{"formula": "monoclinic cesium lithium magnesium germanide (Cs₁₃LiMgGe₁₆)", "sg": "P2₁/c", "case": "(102) slab", "xc": "r2SCAN meta-GGA", "ionization potential [eV]": 1.68}